We ran HSE06 on r²SCAN geometries on an O atom (bonded to 1 In, 1 Ga and 1 Zn; 3.92 Å from the defect) at interstitial H (charge -1; as a hydroxyl; nearest metals Ga at 2.4 Å, Zn at 2.5 Å, Ga at 2.7 Å, In at 2.9 Å and Zn at 3.0 Å) in low-density amorphous InGaZnO₄ (5.53 g/cm³) (remark: such values missed their lab check; a learned potential made the glass; metals trap two of the electrons, and in HSE06 such forms are almost never as stable as charge +1; includes a lasting rearrangement of the glass) and found that its nuclear quadrupole coupling constant C_Q of ¹⁷O is 5.31 MHz.